Computed values

the reaction Rh(C2H4)2(Cp)* → Rh(C2H4)2* + (Cp)* on Rh(211) precovered with 11.2 H per nm², 1.78 nm² cell by harmonic transition-state theory on r2SCAN+rVV10//rev-vdW-DF2 (remark: the same calculation in rev-vdW-DF2 missed its lab check on clean surfaces' barriers; an adsorbate's ring lies on the surface, and has nearly left its metal; an adsorbed state may be short-lived; no saddle, as the path falls straight to the products; the slab's lower magnetic state isn't used; may be too fast, as any rise to the separated fragments isn't counted) → log10 of the forward rate constant in s⁻¹ at 200 °C 12.5, log10 of the forward rate constant in s⁻¹ at 300 °C 12.6, log10 of the forward rate constant in s⁻¹ at 400 °C 12.8
IrF2* → IrF* + F* on Ir(100) by harmonic transition-state theory on rev-vdW-DF2 (remark: this method missed its lab check on barriers) → log10 of the forward rate constant in s⁻¹ at 200 °C 11.1, log10 of the forward rate constant in s⁻¹ at 300 °C 11.3, log10 of the forward rate constant in s⁻¹ at 400 °C 11.5, base-10 logarithm of the per-site reverse rate constant in s⁻¹ at 300 °C and unit coverages 6.0